compound; system; theory; mean Bader charge of Nd [e]; mean Bader charge of Zr [e]; mean Bader charge of O [e]
Pca2₁ ZrO₂ with 6.25% Nd on cation sites, compensated by vacancies on 1.56% of O sites; clamped to the polar phase's (001) plane at +2% biaxial strain, in its own lowest orientation, one quasi-random Zr30Nd2O63 cell; r2SCAN+rVV10; 2.21; 2.68; -1.35